B2CSe [R3m], atomically thin sheet, 2-layer-thick film
functional: HSE06@PBE
remark: doubtful
ionization energy: 4.23 eV

spinel magnesium thioaluminate
functional: PBE
highest zone-centre vibration of the computed cell: 411.3 cm⁻¹

soda ash (Na2CO3) [C2/m]
functional: r2SCAN+D3(BJ)
mean electron effective mass: 0.61 m_e

CaCdF4 [R-3m]
functional: PBEsol
formation energy: -3.05 eV/atom

iron platinum (FePt), (110)-oriented film, ca. 8 Å thick, outermost iron exchanged for molybdenum
functional: PBEsol
remark: doubtful
density of states within about 0.2 eV of the Fermi level: 0.884 states/eV per atom
spin polarisation near the Fermi level: -50.13 %
largest spin moment on one atom: 2.533 μB

Mo2S2SeTe [P3m1], neutral vacant Mo site (next to 3 S and 3 Te), 24-atom host supercell
functional: HSE06
net spin moment of the cell: 0.000 μB
largest spin moment on one atom: 0.000 μB

NbHfO4 (001) surface [I41/a], film 10.4 angstroms in thickness
functional: PBE
surface energy: 0.86 J/m2

ordered TiGa0.5Al0.5 [Pmmm], Ta at the Ti position, 12.5% Ta-doped, +1% (001) epitaxial strain ({100} in tetragonal indexing)
functional: PBE
density of states within about 0.4 eV of the Fermi level: 0.763 states/eV per atom

corundum-type gallium(III) oxide
functional: HSE06@PBE
calculated band gap: 4.40 eV
experiment: band gap = 5.1 eV (α, corundum)

1T-platinum diselenide [P-3m1], P at the Se position, doped at 1 in 18, biaxially strained by +1.6% in the (0001) plane
functional: SevenNet-0 (machine-learned potential)
remark: doubtful: it includes the strain energy of another functional's geometry
substitution energy: 0.15 eV

AlCu3 [Pmmn]
functional: r2SCAN
volume: 12.1 Å³/atom

Cr4MgCoO8 [F-43m], N at the O position (next to 1 Co and 3 Cr), x_N = 6.25%
functional: HSE06
remark: not the ground state
calculated widest gap near the Fermi level: 1.963 eV
calculated gap between filled and empty levels: 1.466 eV
net spin moment of the cell: 29 μB
largest spin moment on one atom: 2.909 μB

Ge2SSe [Cm], (010) surface, 9.6 Å film
functional: PBEsol
mean distance to the nearest neighbour: 2.447 Å
distance between the film's outermost nuclei: 7.633 Å
shortest distance between two atoms: 2.294 Å

zinc blende aluminium phosphide (110) surface [F-43m], film 7.8 angstroms in thickness
functional: HSE06
ionization energy: 6.28 eV

ZrPtSe2Te2 [Pm], sheet, 2 layers
functional: PBE
density of states within about 0.2 eV of the Fermi level: 0.161 states/eV per atom

Nb2CN [Pm]
functional: PBEsol
lattice constant a: 4.410 Å
lattice constant b: 4.412 Å
lattice constant c: 6.989 Å

fluorite CdF2 [Fm-3m], (111) surface, 9.3 Å film
functional: HSE06@PBE
calculated band gap: 5.25 eV
experiment: bulk CdF2 (Fm-3m): band gap = 8.0 eV (approximate value)

Cd2MgPAs (11-20) surface [P3m1], film 8.4 angstroms in thickness
functional: revPBE
remark: doubtful: it includes the strain energy of another functional's geometry
surface energy: 0.43 J/m2

PtCoGeSi (100) surface [Pmn21], film 3.5 angstroms in thickness
functional: PBEsol
density of states within about 0.2 eV of the Fermi level: 0.632 states/eV per atom

CrTiO4 (010) surface [Cmmm], film 9.7 angstroms in thickness
functional: PBE
surface energy: 0.51 J/m2

Ni4Pd (001) surface [C2/m], film 10.6 angstroms in thickness
functional: PBEsol
net magnetic moment: 0.60 μB/atom

Hf2CN [P4/mmm], O at the N position, 1-in-8 replacement
functional: r2SCAN
density of states within about 0.4 eV of the Fermi level: 0.214 states/eV per atom

Ni [Fm-3m], (001) surface, 5.2 Å film
functional: PBEsol
net magnetic moment: 0.70 μB/atom

Cu2Na [Fd-3m], neutral vacant Cu site, Cu-rich limit, 48-atom supercell
functional: r2SCAN
formation energy: 0.83 eV